Na2NpGeO6 [P42/m] was studied in r2SCAN meta-GGA, where its electron mass (in the ab plane) equals 8.0 m_e and its electron mass (along c) equals 4.5 m_e.
Within r2SCAN meta-GGA, LaAg2SnSi [I4mm] is found to have a width of hyperbolic range of 0.00 eV and a mean interband ε2 from 800 to 2500 nm of 28.
MnSeS [C2/m] was studied in r2SCAN+rVV10, where its volume equals 20 Å³/atom.
Cs3RbOs2O8 [P-3m1] was studied in r2SCAN meta-GGA, where its electron mass (in the ab plane) equals 12 m_e and its electron mass (along c) equals 42 m_e.
Within r2SCAN meta-GGA, Zr2CrCoIr2Al2 [P-4m2] is found to have a mean interband ε2 from 800 to 2500 nm of 16.
Within r2SCAN meta-GGA, GdFeON [Pca21] is found to have a mean Bader charge (Gd) of 2.04 e, a mean Bader charge (Fe) of 0.90 e, a mean Bader charge (O) of -1.37 e and a mean Bader charge (N) of -1.57 e.
Within r2SCAN+rVV10, HgAlSeBr [P3m1] is found to have a field gradient Vzz (Al) of -1.88 ×10²¹ V/m², a field gradient's asymmetry (Al) of 0.00, a quadrupole coupling size (Al) of 6.65 MHz, a highest NQR line (Al) of 2.00 MHz, a field gradient Vzz (Se) of -11.1 ×10²¹ V/m² and a field gradient's asymmetry (Se) of 0.00.
NiRh6Ga [C2/m] was studied in r2SCAN meta-GGA, where its elastic constant (C44) equals 143 GPa, its elastic constant (C55) equals 98.3 GPa, its elastic constant (C66) equals 144 GPa, its elastic constant (C15) equals -31.4 GPa, its elastic constant (C25) equals -2.9 GPa and its elastic constant (C35) equals 38.0 GPa.
Within r2SCAN+rVV10, Re2OF8 [C2/m] is found to have an electron mass (along b) of 9.1 m_e, an electron mass (at 13° from a) of 19 m_e and an electron mass (at 13° from the normal to the ab plane) of 45 m_e.
Within r2SCAN meta-GGA, In2Hf3S6 [C2/m] is found to have an absorption of a small sphere in water (400 to 700 nm) of 11 μm²/μm³ and an absorption of a small sphere in water (700 to 1350 nm) of 12 μm²/μm³.
InCrCl3 [Pm-3m] was studied in r2SCAN+U, where its theoretical whole band gap of the insulating spin equals 3.81 eV.
Cs2VI4Br2 [P-1] was studied in r2SCAN+U+rVV10, where its volume equals 39 Å³/atom.